Simulation summary

When undoped MgSiO3 (enstatite, Pbca) is measured, the band gap is 8.8 eV (300 K, normal-incidence specular reflectance). Within PBE0, Ge substituting for Si in high-pressure clinoenstatite (MgSiO3) in C2/c (1 in 12) is found to have a calculated widest gap near the Fermi level of 7.057 eV and a calculated gap between filled and empty levels of 7.057 eV.
Within r2SCAN, F substituting for O (F_O) in NiTiO3 (nickel titanium oxide) in R3c (on 1 of 24 sublattice sites) (remark: not the ground state) is found to have a calculated widest gap near the Fermi level of 1.703 eV and a calculated gap between filled and empty levels of 0.125 eV.